Computed values

the reaction SiI(CH3)3* → SiI(CH3)2* + CH3* on Mo(110) was studied in RPBE//rev-vdW-DF2 (remark: not checked against measurements), where its reaction energy (each species adsorbed separately) equals 1.22 eV.
Within r2SCAN, a Si dangling bond (backed by three O) with added OH near the interface of SiO2 on Si(110) (d_int = 4.3 Å (in a-SiO2, from interface #2)) (remark: one site in one model; this method missed its lab check) is found to have a O-H bond length (charge state 0) of 0.968 Å, a harmonic O-H stretch wavenumber (charge state 0) of 3627 cm-1, an anharmonic O-H stretch wavenumber (charge state 0) of 3384 cm-1, a harmonic O-D stretch wavenumber (charge state 0) of 2640 cm-1 and an anharmonic O-D stretch wavenumber (charge state 0) of 2512 cm-1.
Within ωB97M-V/C-PCM//B3LYP-D4, Si-C cleavage by HF2⁻(aq) in Si(OH)3-CH2SiH3 (cluster model for SiC or SiCO) (1 further explicit water, etchant at 1 mol/L, associative path) (remark: this method missed its lab check; the change with temperature is unreliable; B3LYP-D4 and ωB97M-V disagree, so the saddle may be misplaced; with so few waters the separated reactants lie too high, so the etchant seems too reactive) is found to have a log10 of the Eyring rate per bond in s⁻¹ (80 °C, 1 mol/L of etchant) of -8.8.
HfCl4 adsorbed on a full inhibitor layer of butyltrihydroxysilane (bound by Si(nBu)(OH)3 + H* → SiC4H11O2* + H2O; 2.8 per nm²) on amorphous SiO2 surface with an OH density of 4.1 nm⁻² (in-plane cell area 1.45 nm²) was studied in transition-state theory on r2SCAN+rVV10 (remark: not checked against measurements; one patch of a glass that a learned potential made; the slab has a lower form; with estimated vibrations), where its Arrhenius activation energy of molecular desorption (250 °C) equals 1.64 eV, its log10 of the prefactor of molecular desorption in s⁻¹ (250 °C) equals 17.4, its log10 of the rate constant of molecular desorption in s⁻¹ (150 °C) equals -2.1, its log10 of the rate constant of molecular desorption in s⁻¹ (250 °C) equals 1.6 and its log10 of the rate constant of molecular desorption in s⁻¹ (350 °C) equals 4.2.
Within r2SCAN+rVV10, a free-standing α-Al2O3(0001) slab (corundum, R-3c) with 8 cation layers (Miller indices based on a 4.8 × 4.8 × 13.0 Å unit cell, replacement of 3 O with 2 N, 1 such per 20 Å² cell on each surface) (remark: the same calculation in HSE06 missed its lab check; it may have no barrier to the lower form; only metastable; the k-mesh can miss a band edge) is found to have an ionisation energy (from the bulk band edge, face with the higher vacuum level) of 8.80 eV and an ionisation energy (from the bulk band edge, face with the lower vacuum level) of 7.59 eV.
the overall reaction Ru(CH2CHCHCH2)(CO)3(g) + 4 O2(g) → Ru(s) + 4 CO2(g) + 3 CO(g) + 3 H2(g) was studied in rev-vdW-DF2 (remark: this method missed its lab check, putting depositions too far uphill), where its electronic reaction energy equals -13.47 eV, its reaction free energy with each gas at 1 bar (200 °C) equals -17.02 eV, its reaction free energy with each gas at 1 bar (300 °C) equals -17.64 eV and its reaction free energy with each gas at 1 bar (400 °C) equals -18.26 eV.
Within HSE06 (relaxed in HSE06), an O vacancy in amorphous Ga-Zn oxide (Ga:Zn = 5:1) (174-atom sample no. 2, Fermi level at the conduction band minimum, against ½O2) (remark: a learned potential made the glass; not checked against measurements) is found to have a formation energy at the most stable site (charge +2) of 3.53 eV and a formation energy at the most stable site (charge 0) of 2.96 eV.
Within LDA, ZnO (wurtzite), Be content 25% of cation sites ((0001) film, biaxial strain ε = +3%, one Zn36Be12O48 quasirandom cell, no domain walls) (remark: not checked against measurements) is found to have a piezoelectric constant e33 of 1.72 C/m², a piezoelectric constant e31 of -0.37 C/m², a piezoelectric constant e15 of -0.31 C/m² and a piezoelectric constant e31,f of a clamped film of -1.27 C/m².
Within HSE06 on r2SCAN geometries, Zr-doped β-Ga2O3 (C2/m, 2.5% of Ga sites substituted, 9.5×10²⁰ cm⁻³) (periodically repeated neutral dopants, site with 6 O neighbors, r2SCAN lattice constants of the pristine host, no SOC) (remark: not checked against measurements) is found to have a Fermi level above the conduction band edge (undoped host with as many electrons in jellium) of 1.071 eV.
polar orthorhombic (Pca21) ZrO2 with Ni on 9.38% of the cation sites and compensating vacancies on 4.69% of the O sites (zero external stress, single Zr29Ni3O61 SQS cell, concerted ferroelectric switching via tetragonal geometry) was studied in PBEsol (remark: the same calculation in r2SCAN+rVV10 missed its lab check; probably an upper bound; real films switch at far lower fields), where its intrinsic coercive field from the path's steepest slope (forward) equals 5.6 MV/cm and its intrinsic coercive field from the path's steepest slope (backward) equals 4.0 MV/cm.
Within HSE06 on r2SCAN geometries, an O atom (bonded to 2 In and 1 Ga; 3.72 Å from the defect) at an O vacancy (charge +2; the missing O was bonded to 1 In, 1 Ga and 2 Zn; nearest metals Zn at 2.1 Å, In at 2.2 Å, Zn at 2.3 Å, Ga at 2.6 Å and Ga at 3.6 Å) in amorphous InGaZnO4 quenched at 3 K/ps (remark: such values missed their lab check; a learned potential made the glass; includes a lasting rearrangement of the glass) is found to have a quadrupole coupling C_Q of ¹⁷O of 5.40 MHz.
Cr_C in β-SiC (charge state +1, 3 unpaired electrons, off-site Cr resembling a vacancy-interstitial pair, free-carrier scattering neglected) was studied in r2SCAN + T-matrix and Boltzmann transport (remark: this method missed its lab check on dopants that give free carriers; the defect's scattering is probably a little low; leaves out scattering by the defect's spin or reorientation; may not be converged in the phonon mesh), where its lattice thermal conductivity at 300 K (1e17 defects/cm³) equals 502 W/(m K), its lattice thermal conductivity at 300 K (1e18 defects/cm³) equals 479 W/(m K), its lattice thermal conductivity at 300 K (1e19 defects/cm³) equals 364 W/(m K) and its lattice thermal conductivity at 300 K (1e20 defects/cm³) equals 184 W/(m K).
Within LAK ΔSCF on r2SCAN geometries, an In atom (with a share of the trapped electrons; neighbours O at 2.12, 2.14, 2.15, 2.21 and 2.25 Å; nearest metal Zn at 3.18 Å; 2.26 Å from the defect) at an O vacancy (charge 0; the missing O was bonded to 4 In; nearest metals In at 1.7 Å, In at 2.3 Å, In at 2.6 Å, In at 2.7 Å and Ga at 3.4 Å) in a-In–Ga–Zn–O with cation ratio In:Ga:Zn = 10:1:1 (remark: not checked against measurements; a learned potential made the glass; it may ionize in a larger cell) is found to have a core-level In 3d binding-energy shift (relative to its element's mean in the defect-free film) of -0.45 eV.
Mg_As in alpha-As2Te3 (at the 4i position with 6 Te nearest neighbours at 2.88 Å on average) was studied in r2SCAN+rVV10 with HSE06 band edges (remark: this method missed its lab check), where its highest stable charge equals 0.00 e and its lowest stable charge equals -1 e.
Within r2SCAN, Al at the coincidence interface of Ir(111) with Ti-terminated TiN(111) (substituting on the most compressed Ir site, one solute atom per 1.02 nm², matched at 16:13 surface cells, rotated by 13.9°, TiN strained by 0.8% and 0.8%) (remark: not checked against measurements; an idealized interface, with no sites tried inside the TiN) is found to have a segregation energy from a substitutional site in bulk Ir (negative if bound) of 0.07 eV.
Within B2GP-PLYP-D3(BJ)//ωB97X-D3(BJ), the gas-phase dissociative electron attachment e⁻ + RhCp(NH3) → Rh(NH3) + Cp⁻ (remark: not checked against measurements) is found to have a thermochemical threshold energy at 0 K of 1.61 eV.
hydrolytic Si–O bond scission by water alone in aqueous Si(OH)3-OTi(OH)3 (a molecular model of titanium silicate) (extra explicit H2O: 3, medium: pure water, mechanism: associative) was studied in ωB97M-V/SMD//B3LYP-D4 (remark: this method missed its lab check; in ωB97M-V/SMD it lies below a neighboring minimum, so is no barrier from that side; includes the metal's uptake of water; the metal may hold too few waters; forms with a further bridge, which can be much lower, were left out), where its Gibbs energy of the first transition state relative to the separated reactants (Si-O forms and H transfer, 25 °C) equals 58.1 kJ/mol and its Gibbs energy of the second transition state relative to the separated reactants (Si-O breaks, 25 °C) equals 64.4 kJ/mol.
Within PBEsol ΔSCF on r2SCAN+rVV10 geometries, a surface Ge atom (bonded to H and 2 Ge, and to Br of the adsorbate; level with the adsorbate-free surface's top heavy atom) beside reacted Br2 (split into Br (on Ge) and Br (on Si)) on Si0.5Ge0.5(100)-(2×1) slab whose dimer atoms each carry one H (0.82 nm⁻² coverage) (remark: its lab check passed, but had no case like this; one random arrangement of the alloy; a 3p hole stands in for the 3d one; other products may be lower) is found to have a core-level Ge 3d5/2 binding energy (from the vacuum level of the adsorbate-free surface, calibrated to one measured line) of 34.35 eV and a core-level Ge 3d5/2 binding-energy shift (relative to the substrate's own line) of 0.66 eV.
Within r2SCAN, Zn-Ta co-doped wurtzite GaN with 4.17% Zn and 2.08% Ta on the cation sites (zero external stress, single Ga45Zn2TaN48 SQS cell, concerted ferroelectric switching via layered hexagonal geometry) (remark: the same calculation in r2SCAN+rVV10 missed its lab check; real films switch at far lower fields) is found to have an intrinsic coercive field from the path's steepest slope (forward) of 35.6 MV/cm and an intrinsic coercive field from the path's steepest slope (backward) of 35.5 MV/cm.
Within PBE0-D3(BJ)//ωB97X-D3(BJ), the gas-phase dissociation TiCl(NMe2)2 → Ti(NMe2)2 + Cl (remark: not checked against measurements) is found to have a bond dissociation energy at 0 K of 5.06 eV.
Within r2SCAN-D4//ωB97X-D3(BJ), the gas-phase dissociation nPrCHO → CH3CH2CH2CO + H (parent molecule: butanal) (remark: not checked against measurements) is found to have a bond dissociation energy at 0 K of 3.60 eV.
wurtzite AlN with Zn on 6.25% of the cation sites and W on 2.08% of the cation sites (stress-free, one quasi-random Al44Zn3WN48 cell) was studied in HSE06 on r2SCAN+rVV10 geometries (remark: this method missed its lab check), where its calculated band gap (counting any defect levels) equals 2.77 eV.
Within RPBE-D3//r2SCAN+rVV10, adsorbed SiH3(NiPr2) on a hydroxylated wurtzite ZnO(10-10) slab with 3.0 terminal OH, 3.0 bridging OH and 3.0 H2O per square nanometre (coverage 0.75 per nm², reacted: SiC6H18N (with H from the surface, on O), 1 Si-H bond opened and 1 N-H bond formed) (remark: not checked against measurements; other products may be lower) is found to have a reactive adsorption energy from the gas (negative if exothermic) of -0.91 eV.
Within HSE06 ΔSCF on r2SCAN geometries, an In atom (with a share of the trapped electrons; neighbours O at 2.10, 2.17, 2.24, 2.37 and 2.49 Å; nearest metal In at 3.07 Å; 1.82 Å from the defect) at an O vacancy holding one H (charge -1; as H on metal; the missing O was bonded to 2 In and 1 Zn; nearest metals In at 1.6 Å, In at 1.8 Å, Zn at 2.3 Å, In at 3.2 Å and In at 3.3 Å) in amorphous In-Zn oxide (In:Zn = 1:1) (remark: not checked against measurements; a learned potential made the glass; the structure isn't a minimum in HSE06; it may ionize in a larger cell; metals trap two of the electrons, and in HSE06 such forms are almost never as stable as charge +1; without the cell's charged background, about 0.2 eV higher per unit of positive charge) is found to have a core-level In 3d binding-energy shift (relative to its element's mean in the defect-free film) of -0.03 eV.